Calculated properties

| crystal | space group | system | theory | remark | D(E) averaged from about 0.4 eV below to about 0.4 eV above EF [states/eV per atom] |
|---|---|---|---|---|---|
| Re₂MoO₉ | No. 65 | F on the O site (FO) (site 3 of 4), 11.1% F | PBEsol | doubtful | 0.387 |